{"formula": "(110) zinc-blende Si0.5Ge0.5 surface", "case": "15.9-Å-thick slab passivated with hydrogen", "xc": "WC", "ionization potential (IP) [eV]": 4.41}
{"formula": "(100) Pb4SSe2Te surface", "sg": "C2/m", "case": "t_film = 21.3 Å", "xc": "DFT (PBE)", "ionization potential (IP) [eV]": 5.06}
{"formula": "PtS2", "case": "sheet", "xc": "rSCAN", "ionization potential (IP) [eV]": 6.71}
{"formula": "(100) AlNbO4 surface", "sg": "P2_1", "case": "t_film = 14.6 Å", "xc": "HSE06 hybrid DFT", "ionization potential (IP) [eV]": 8.61}
{"formula": "(010) brookite TiO2 surface", "case": "t_film = 13.9 Å", "xc": "DFT (PBE)", "ionization potential (IP) [eV]": 7.74, "expt.": "TiO2 (anatase, I41/amd): ionisation energy 7.3 eV (valence band maximum relative to vacuum)"}
{"formula": "InGaSTe", "sg": "Pmn21", "case": "(100) surface, 8.2 Å film", "xc": "HSE06@PBE", "ionization potential (IP) [eV]": 5.73}
{"formula": "(110) cubic SrF2 surface", "case": "t_film = 10.4 Å", "xc": "WC", "ionization potential (IP) [eV]": 6.04, "expt.": "SrF2 (Fm-3m): ionisation energy 10.96 eV (printed as work function, counted from valence band top)"}
{"formula": "(100) InGaAlSb3 surface", "sg": "Imm2", "case": "t_film = 11.1 Å", "xc": "PBE+D3", "ionization potential (IP) [eV]": 4.55}
{"formula": "Sn5ZnO6", "sg": "Pmm2", "case": "sheet, layer count 1", "xc": "PBE+D3(BJ)", "remark": "doubtful", "ionization potential (IP) [eV]": 5.09}
{"formula": "(100) ordered Cd0.2Hg0.8Te surface", "sg": "I-4m2", "case": "t_film = 7.1 Å", "xc": "DFT (PBE)", "ionization potential (IP) [eV]": 4.98}
{"formula": "(001) perovskite BaZrS3 surface", "case": "t_film = 14.1 Å", "xc": "DFT (PBE)", "ionization potential (IP) [eV]": 5.70}
{"formula": "(100) Sc5InN6 surface", "sg": "C2/m", "case": "t_film = 20.5 Å", "xc": "DFT (PBE)", "ionization potential (IP) [eV]": 3.80}
{"formula": "SrCl2", "case": "(010) film, approximately 13 Å thick, with Br on the outermost Cl sites", "xc": "DFT (PBE)", "ionization potential (IP) [eV]": 7.28}
{"formula": "ScGe2SbSe5", "sg": "P3m1", "case": "sheet, layer count 1", "xc": "rev-vdW-DF2", "remark": "doubtful", "ionization potential (IP) [eV]": 6.34}
{"formula": "ordered Sn0.5Ge0.5Se", "sg": "Pmc2_1", "case": "sheet, layer count 1", "xc": "DFT-LDA", "remark": "doubtful", "ionization potential (IP) [eV]": 4.57}
{"formula": "Ca3MnO4", "sg": "C2/m", "case": "(010) surface, 8.3 Å film", "xc": "DFT (PBEsol)", "ionization potential (IP) [eV]": 1.98}
{"formula": "BP", "case": "(110) film, approximately 11 Å thick, with As on the outermost P sites", "xc": "vdW-DF-C09", "ionization potential (IP) [eV]": 5.34}
{"formula": "orthorhombic tridymite (SiO2)", "sg": "C2221", "case": "(110) surface, 13.1 Å film", "xc": "PBE+D3", "ionization potential (IP) [eV]": 6.51, "expt.": "SiO2 (amorphous): ionisation energy 9.4 eV"}
{"formula": "(010) LiCaN surface", "sg": "Pnma", "case": "t_film = 5.4 Å", "xc": "HSE06@PBE", "ionization potential (IP) [eV]": 4.02}
{"formula": "(010) In2AlAs2Sb surface", "sg": "Imm2", "case": "t_film = 4.3 Å", "xc": "DFT (PBE)", "ionization potential (IP) [eV]": 4.60}
{"formula": "(11-20) CdHgBe2S4 surface", "sg": "P3m1", "case": "t_film = 3.7 Å", "xc": "PBE0@PBE", "ionization potential (IP) [eV]": 7.11}
{"formula": "(11-20) BaHfSbBi surface", "sg": "R3m", "case": "t_film = 4.4 Å", "xc": "DFT (PBE)", "ionization potential (IP) [eV]": 3.99}
{"formula": "CdI2-type SnSe2", "case": "sheet, 3-layer", "xc": "DFT-LDA", "ionization potential (IP) [eV]": 6.03}
{"formula": "ScTaO4", "sg": "P-1", "case": "(010) surface, 15.3 Å film", "xc": "r2SCAN meta-GGA", "ionization potential (IP) [eV]": 3.77}
{"formula": "(110) cubic BAs surface", "sg": "F-43m", "case": "t_film = 20.4 Å", "xc": "DFT (PBE)", "ionization potential (IP) [eV]": 5.07}
{"formula": "(11-20) LiInTe2 surface", "sg": "P3m1", "case": "t_film = 9.2 Å", "xc": "DFT (PBE)", "ionization potential (IP) [eV]": 5.48}
{"formula": "B2AsSb", "sg": "R3m", "case": "(11-20) surface, 8.9 Å film", "xc": "r2SCAN meta-GGA", "ionization potential (IP) [eV]": 5.03}
{"formula": "ordered W0.5Mo0.5S2", "sg": "Cm", "case": "sheet, layer count 1", "xc": "DFT-LDA", "ionization potential (IP) [eV]": 6.06}
{"formula": "(0001) Ba3GaN3 surface", "sg": "P6_3/m", "case": "t_film = 5.7 Å", "xc": "PBE0@PBE", "ionization potential (IP) [eV]": 3.75}
{"formula": "BiTeI", "sg": "P6_3mc", "case": "sheet, 4-layer", "xc": "PBE+D3(BJ)", "remark": "doubtful", "ionization potential (IP) [eV]": 4.22}
{"formula": "MnCrAl2O4Cl4", "sg": "Fmm2", "case": "sheet, 2-layer", "xc": "HSE06 hybrid DFT", "remark": "doubtful", "ionization potential (IP) [eV]": 7.93}
{"formula": "Mg3H2Cl4", "sg": "I4/mmm", "case": "(100) surface, 14.6 Å film", "xc": "HSE06@PBE", "ionization potential (IP) [eV]": 8.27}